Computed values

epsilon-Ag3Sn in Pmmn, uniaxially strained by -0.75% along [010]
functional: DFT-PBEsol
frequency of the lowest Γ-point optical mode (negative values denote imaginary frequencies): 64.97 cm^-1

Sc2InAlN4 in P3m1, at 4 GPa
functional: DFT-PBEsol
remark: doubtful: the cell's symmetry or starting geometry may have kept it from a lower structure; without LO-TO splitting
highest-frequency Γ mode without LO–TO splitting: 728 cm^-1

CaAg2In in P4/mmm
functional: GAM
electronic density of states near the Fermi level (within about 0.2 eV): 0.529 states/eV per atom
VRH shear modulus G: 18.82 GPa
VRH Young's modulus: 48.32 GPa
C11: 55.78 GPa
C12: 25.31 GPa
C13: 32.68 GPa

trinickel aluminide in Fm-3m
functional: DFT-HSE06
electronic density of states near the Fermi level (within about 0.2 eV): 0.357 states/eV per atom
mean magnitude of the group velocity on the Fermi surface: 5.471 10⁵ m/s